When the point defect Bi_Sn in vacancy-ordered double perovskite Rb₂SnCl₆ (sublattice concentration 1/4) is calculated with DFT-PBE, the net spin magnetisation per cell is 0.960 Bohr magnetons and the maximum spin magnetic moment on a single atom is 0.130 Bohr magnetons.

When the neutral point defect V_C in ordered Sn₀.₇₅Si₀.₂₅C (P4̄3m, no. 215) (32 atoms/cell) is calculated with DFT (LDA), the average outward displacement of the defect's nearest neighbors is -0.042 Å and the greatest distance moved by any host atom is 0.154 Å.

We ran PBE+D3(BJ) on the neutral point defect Csᵢ in CsCl-type CsH (32 atoms/cell) and found that its net spin magnetisation per cell is 0.944 Bohr magnetons and its maximum spin magnetic moment on a single atom is 0.052 Bohr magnetons.

We ran DFT-PBE on the point defect N_O (next to 2 Zr) in ordered PbZr₀.₅Ti₀.₅O₃ (Pmm2, no. 25) (x_N = 8.33%) and found that its unit-cell parameter a is 4.112 Å, its unit-cell parameter b is 8.000 Å and its ⟨dNN⟩ (dopant site, 2-fold coordination) is 2.139 Å.

We ran WC on the point defect Ag_Au in fcc Au (sublattice concentration 1/27) (remark: doubtful) and found that its near-Fermi-level density of states (DOS, window half-width ≈ 0.4 eV) is 0.343 states/eV per atom.

We ran DFT (r2SCAN) on the (112̄0) surface plane of Ge₂Si₃C₃Sn₂ (R3m, no. 160) (slab thickness = 7.3 Å) and found that its ionisation energy is 4.62 eV.

We ran HSE06@PBE on the (112̄0) surface plane of HCdOCl (P6₃mc, no. 186) (slab thickness = 3.7 Å) and found that its computed VBM–CBM gap is 5.05 eV.

When a neutral Ti vacancy (14-fold site) in Ti5Ga4 (P63/mcm) (36-atom cell) is calculated with DFT-PBEsol, the near-Fermi-level density of states (DOS, window half-width ≈ 0.4 eV) is 1.020 states/eV per atom.

We ran SCAN on Ca₃AsCl₃ (Pm3̄m, no. 221) and found that its computed largest gap near EF is 2.184 eV and its computed energy of the lowest unoccupied state relative to the highest occupied state is 2.184 eV.

When a freestanding sheet of ordered PtPdSe₂Te₁.₅S₀.₅ is calculated with DFT-PBE (remark: doubtful), the CBM depth below vacuum is 3.84 eV.

When the (001) surface plane of intermetallic PdSn₄ (Ccce, no. 68) (slab thickness = 9.6 Å) is calculated with vdW-DF-cx (remark: doubtful: it includes the strain energy of another functional's geometry), the surface energy σ is 0.93 J/m2.

We ran MS2 on Ga₂AlAsSb₂ (Cm, no. 8) and found that its volume per atom is 26.8 Å3/atom.